Q: What does r2SCAN ΔSCF on r2SCAN+rVV10 geometries give for a surface Ir atom (bonded to 9 Ir, and to Co of the adsorbate; level with the adsorbate-free surface's top heavy atom; one of 2 alike) beside intact adsorbed CoCp2 on adsorbate-free Ir(111) (θ = 0.98 nm⁻²) (remark: its lab check passed, but had no case like this; partly dissociated, with a bond stretched by over 18%; may be in another magnetic state)?
A: The BE(Ir 4f7/2) relative to the Fermi edge with single-line experimental calibration is 60.33 eV, the ΔE_B(Ir 4f7/2) relative to the substrate line is -0.48 eV, the Ir 4f7/2 CLS in the initial-state approximation, relative to the substrate peak is -0.49 eV and the Ir 4f7/2 core-level shift from the substrate line (final-state part only) is 0.01 eV.